TbCrSi(001) slab [P4/nmm]
functional: r2SCAN
work function Φ: 2.77 eV